PBE0-D3(BJ)/SMD//B3LYP-D4 with no outer waters gives the aqueous equilibrium [Sr(H2O)9]²⁺ + NO3⁻ ⇌ [Sr(NO3)(H2O)8]⁺ + H2O (ligand, in any protonation state: nitrate) (remark: the same calculation in ωB97M-V/SMD missed its lab check; the method's mean absolute error on like measurements is 8.8 log units) a base-10 logarithm of the binding constant K at 25 °C of -0.1.
ωB97M-V/SMD//B3LYP-D4 with 12 explicit outer waters gives the aqueous-phase ligand exchange equilibrium [Ru(C3H4N2)(H2O)5]³⁺ + C3H4N2 ⇄ [Ru(C3H4N2)2(H2O)4]³⁺ + H2O (ligand, in any protonation state: pyrazole) (remark: this method missed its lab check; the method's mean absolute error on like measurements is 1.8 log units) a base-10 logarithm of the binding constant K at 25 °C of 8.4 and a standard reaction Gibbs energy at 25 °C of -47.8 kJ/mol.
ωB97M-V/SMD//B3LYP-D4 with no outer waters predicts that the formation of [Pd(C2H4NO2)(H2O)2]⁺ from [Pd(H2O)4]²⁺ and C2H4NO2⁻ with release of 2 H2O in aqueous solution (ligand, in any protonation state: glycinate) (remark: this method missed its lab check; the method's mean absolute error on like measurements is 8.1 log units; a structure keeps a stray imaginary mode) has a base-10 logarithm of the binding constant K at 25 °C of 28.1 and a standard reaction Gibbs energy at 25 °C of -160.3 kJ/mol.
ωB97M-V/SMD//B3LYP-D4 with 12 explicit outer waters predicts that the aqueous equilibrium [BiF2(H2O)5]⁺ + F⁻ ⇌ [BiF3(H2O)4] + H2O (remark: this method missed its lab check; the method's mean absolute error on like measurements is 1.8 log units) has a base-10 logarithm of the binding constant K at 25 °C of 3.0 and a standard reaction Gibbs energy at 25 °C of -17.3 kJ/mol.
PBE0-D3(BJ)/SMD//B3LYP-D4 with no outer waters predicts that the aqueous equilibrium [Ag(H2O)5]⁺ + C2H8N2 ⇌ [Ag(C2H8N2)(H2O)2]⁺ + 3 H2O (ligand, in any protonation state: ethylenediamine) (remark: the same calculation in ωB97M-V/SMD missed its lab check; the method's mean absolute error on like measurements is 8.8 log units; a structure keeps a stray imaginary mode) has a base-10 logarithm of the binding constant K at 25 °C of 10.3.
LC-ωPBE-D3(BJ)/SMD//B3LYP-D4 with no outer waters predicts that the aqueous equilibrium [In(C2O4)2(H2O)2]⁻ + C2O4²⁻ ⇌ [In(C2O4)3]³⁻ + 2 H2O (ligand, in any protonation state: oxalate) (remark: the same calculation in ωB97M-V/SMD missed its lab check; the method's mean absolute error on like measurements is 8.8 log units) has a base-10 logarithm of the binding constant K at 25 °C of 13.5.
PBE0-D3(BJ)/SMD//B3LYP-D4 with 12 explicit outer waters predicts that the aqueous complexation reaction [VOCl(H2O)4]⁺ + Cl⁻ = [VOCl2(H2O)3]⁰ + H2O (remark: the same calculation in ωB97M-V/SMD missed its lab check; the method's mean absolute error on like measurements is 2.2 log units) has a base-10 logarithm of the binding constant K at 25 °C of -2.4.
PBE0-D3(BJ)/SMD//B3LYP-D4 with 12 explicit outer waters gives the aqueous-phase complex formation equilibrium [Mo(H2O)6]³⁺ + H2PO4⁻ ⇄ [Mo(H2PO4)(H2O)5]²⁺ + H2O (ligand, in any protonation state: phosphate) (remark: the same calculation in ωB97M-V/SMD missed its lab check; the method's mean absolute error on like measurements is 2.2 log units) a base-10 logarithm of the binding constant K at 25 °C of 3.9.